{"compound": "a bilayer of GaSe-type In2SSe (S-In-In-Se from the bottom) in AbbA CaaC stacking", "system": "sites lettered from the bottom, anions in capitals", "method": "optB86b-vdW", "remark": "not checked against measurements", "change in electrostatic potential from the bottom vacuum to the top vacuum [mV]": 395.0, "interlayer C-mode frequency (rigid-layer approximation) [1/cm]": 13.6, "interlayer breathing mode frequency in the rigid-layer approximation [1/cm]": 24.6}
{"compound": "an antiparallel bilayer of CdCl2 on GaSe midway between AbbA BaC and AbbA CbA stacking", "system": "sites lettered from the bottom, anions in capitals, strained to a common lattice", "method": "rev-vdW-DF2", "remark": "not checked against measurements", "change in electrostatic potential from the bottom vacuum to the top vacuum [mV]": 31.2}